Crystal & Symmetry & Functional & Remark & Formation energy referenced to the P-43m phases of Cd3ZnTe4 and Cd3ZnSe4 [meV per atom] \\
\hline
orthorhombic Cd3ZnTe2Se2 & Cmm2 & PBE+D3(BJ) & doubtful: it includes the strain energy of another functional's geometry & 14.55 \\